{"compound": "chlorinated α-Al2O3(0001), with 5.1 terminal Cl and 5.1 bridging OH per nm²", "system": "recoil ejection of OH from the surface, 1.37 nm² cell, 0 K, one simulation of a 10.66 eV kick along the outward normal to the whole OH unit, which is anchored by 3 O-Al bonds and whose O sits 2.63 Å below the top atom", "method": "r2SCAN molecular dynamics", "force pulling the OH fragment back toward the surface at 63.67 fs [eV/Å]": 0.26, "force pulling the OH fragment back toward the surface at 78.91 fs [eV/Å]": 0.10, "force pulling the OH fragment back toward the surface at 94.5 fs [eV/Å]": 0.05}